DFT results

Crystal  Space group  Method  Result
C20H30MnN16O4S2  P-1, #2  r2SCAN+rVV10  number of 3d electrons per manganese atom in filled states 5.2; occupied Mn 3d band center relative to the valence band maximum -1.81 eV; number of 2p electrons per carbon atom in filled states 2.6; occupied C 2p band center relative to the valence band maximum -6.39 eV; number of 2p electrons per oxygen atom in filled states 4.4; occupied O 2p band center relative to the valence band maximum -5.33 eV
AgAlMo2O8  C2/c  DFT (r2SCAN)  number of 2p electrons per oxygen atom in filled states 4.8; occupied O 2p band center relative to the valence band maximum -3.19 eV
Y3Rh2Pd  P4/mmm, #123  DFT (r2SCAN)  interband contribution to ε_2 at 3 eV 8.5; interband contribution to ε_2 at 5 eV 8.7
Hf6CoP2  P-62m  DFT (r2SCAN)  EFG V_zz (Co) 9.25 ×10²¹ V/m²; (V_xx − V_yy)/V_zz at the Co site 0.00; unsigned quadrupole coupling constant (QCC) of Co 93.9 MHz; highest Co NQR frequency 20.1 MHz; EFG V_zz (P) -1.20 ×10²¹ V/m²; (V_xx − V_yy)/V_zz at the P site 0.00